Simulation summary

At the r2SCAN+rVV10 level, Ag2 Br8 Te1 Tl1 (P2/m) shows an interband ε_2 at 0.5 eV of 0.39, an interband ε_2 at 0.75 eV of 3.2, an interband ε_2 at 1 eV of 2.0, an interband ε_2 at 1.25 eV of 1.7, an interband ε_2 at 1.5 eV of 1.5 and an interband ε_2 at 2 eV of 4.2.
According to DFT-r2SCAN, Zr11Sb18 (I-42d) has an interband ε_2 at 3 eV of 19 and an interband ε_2 at 5 eV of 12.
According to DFT-r2SCAN, the Sr-Rh-Sn compound SrRh₃Sn₂ (P6/mmm) has an interband ε_2 at 3 eV of 6.7 and an interband ε_2 at 5 eV of 6.2.
At the DFT-r2SCAN level, the Ni-Ga-Al compound Ni₉GaAl₂ (P4/mmm) shows an interband ε_2 at 3 eV of 9.5 and an interband ε_2 at 5 eV of 7.6.
According to DFT-r2SCAN, Pd₃Au₂B (palladium gold boride) (Immm) has an interband ε_2 at 3 eV of 11 and an interband ε_2 at 5 eV of 5.4.
According to DFT-r2SCAN, HfNbRu2 (Fm-3m) has an interband ε_2 at 0.5 eV of 76, an interband ε_2 at 0.75 eV of 36, an interband ε_2 at 1 eV of 20, an interband ε_2 at 1.25 eV of 20, an interband ε_2 at 1.5 eV of 19 and an interband ε_2 at 2 eV of 24.
At the DFT-r2SCAN level, Zn2GaAl9 (P4/mmm) shows an interband ε_2 at 3 eV of 7.7 and an interband ε_2 at 5 eV of 1.3.
According to DFT-r2SCAN, the Y-Pd-Ga compound Y₃PdGa₅ (P-62m) has an interband ε_2 at 0.5 eV of 24, an interband ε_2 at 0.75 eV of 25, an interband ε_2 at 1 eV of 24, an interband ε_2 at 1.25 eV of 21, an interband ε_2 at 1.5 eV of 24 and an interband ε_2 at 2 eV of 25.
At the DFT-r2SCAN level, the Ca-Ir-In compound Ca₃Ir₄In₇ (C2/m) shows an interband ε_2 at 0.5 eV of 71, an interband ε_2 at 0.75 eV of 59, an interband ε_2 at 1 eV of 37, an interband ε_2 at 1.25 eV of 29, an interband ε_2 at 1.5 eV of 26 and an interband ε_2 at 2 eV of 17.
According to DFT-r2SCAN, the Zr-Ir-Pt compound Zr₂IrPt (Amm2) has an interband ε_2 at 3 eV of 17 and an interband ε_2 at 5 eV of 12.
According to r2SCAN+rVV10, the Ca-Ir-Ga compound Ca₂IrGa (R3m) has an interband ε_2 at 3 eV of 5.8 and an interband ε_2 at 5 eV of 3.1.
At the DFT-r2SCAN level, BiF₄ (bismuth fluoride) (I4₁/amd) shows an interband ε_2 at 0.5 eV of 14, an interband ε_2 at 0.75 eV of 8.1, an interband ε_2 at 1 eV of 3.2, an interband ε_2 at 1.25 eV of 0.54, an interband ε_2 at 1.5 eV of 0.12 and an interband ε_2 at 2 eV of 0.02.
According to DFT-r2SCAN, AcAg2Ge2 (I4/mmm) has an interband ε_2 at 3 eV of 15 and an interband ε_2 at 5 eV of 7.6.
At the DFT-r2SCAN level, Ti₂NbAuC (titanium niobium gold carbide) (P4/mmm) shows an interband ε_2 at 0.5 eV of 24, an interband ε_2 at 0.75 eV of 25, an interband ε_2 at 1 eV of 25, an interband ε_2 at 1.25 eV of 27, an interband ε_2 at 1.5 eV of 22 and an interband ε_2 at 2 eV of 26.
According to DFT-r2SCAN, Ba3Sr2Pt2 (C2/m) has an interband ε_2 at 0.5 eV of 45, an interband ε_2 at 0.75 eV of 36, an interband ε_2 at 1 eV of 29, an interband ε_2 at 1.25 eV of 24, an interband ε_2 at 1.5 eV of 17 and an interband ε_2 at 2 eV of 8.9.
According to r2SCAN+rVV10, Hg2UCl5 (I4/mmm) has an interband ε_2 at 0.5 eV of 0.20, an interband ε_2 at 0.75 eV of 0.03, an interband ε_2 at 1 eV of 0.42, an interband ε_2 at 1.25 eV of 0.28, an interband ε_2 at 1.5 eV of 0.13 and an interband ε_2 at 2 eV of 0.07.